DFT results

- K2V2O5 (space group No. 12): DFT-HSE06 theoretical band gap 3.25 eV
- Y3Zn2In3 (space group No. 63): DFT-r2SCAN theoretical band gap 0.00 eV
- Ba2CaTeO6 (space group No. 225): GW (G₀W₀@r2SCAN) theoretical band gap 5.99 eV
- BaAgAmSe3 (space group No. 63): DFT-HSE06 theoretical band gap 0.72 eV
- CaNb2O6 (space group P-31m): DFT-HSE06 theoretical band gap 5.17 eV
- La2NH3 (space group No. 12): DFT-r2SCAN theoretical band gap 1.83 eV
- RbNa2(CO3)2 (space group No. 12): DFT-HSE06 theoretical band gap 0.00 eV
- ScPSe (space group P4/nmm): DFT-HSE06 theoretical band gap 0.00 eV
- Ce2Ni4GeSi3 (space group No. 115): DFT-HSE06 theoretical band gap 0.00 eV
- SrTe2O5 (space group P21/c): DFT-HSE06 theoretical band gap 4.89 eV
- Ce2(CN2)N2 (space group No. 164): DFT-HSE06 theoretical band gap 2.20 eV
- VSe4At (space group C2/c): DFT-HSE06 theoretical band gap 0.00 eV
- PbMn2I6 (space group No. 12): DFT-HSE06 theoretical band gap 3.30 eV
- manganese(III) sulphate (space group No. 15): DFT-HSE06 theoretical band gap 2.84 eV
- Ag3TcI2Cl6 (space group No. 12): DFT-HSE06 theoretical band gap 0.00 eV
- ZrV3O9 (space group No. 9): DFT-HSE06 theoretical band gap 1.76 eV